Computed values

Crystal  Space group  Case  Method  Remark  Defect formation energy [eV]
Y5InAl4  P4/mmm  neutral Al vacancy (V_Al) (site 1 of 2), 40-atom cell, chemical potentials of the pure elements  hybrid DFT (HSE06)  doubtful: it includes the strain energy of another functional's geometry  1.01
Ga6PSb5  Pm  neutral Ga vacancy (V_Ga) (site 2 of 6), 24-atom cell, chemical potentials of the pure elements  PET-OMat-S (machine-learned potential)  -  2.24
Sc3TlB  Pm-3m  neutral Tl-on-Sc antisite defect (Tl_Sc), 35-atom cell, chemical potentials of the pure elements  r2SCAN+SOC  doubtful: it includes the strain energy of another functional's geometry  1.14
SnGeSi4N8  I-4  neutral Sn vacancy (V_Sn), 56-atom cell, chemical potentials of the pure elements  r2SCAN-L  doubtful: it includes the strain energy of another functional's geometry  6.79